Computed values

r2SCAN on HSE06 geometries gives a complex of a chlorine-on-oxygen substitution and an oxygen-site vacancy in baddeleyite (zirconium oxide) (charge -2, spin 1/2, on the O site with 4 Zr at a mean 2.21 Å and the O site with 3 Zr at a mean 2.09 Å, about C1 symmetry, nucleus: Zr with 6 O at 2.10 to 2.30 Å, with the most spin) (remark: not checked against measurements) a quadrupole interaction constant eQV_zz/h for zirconium-91 of -31.2 MHz.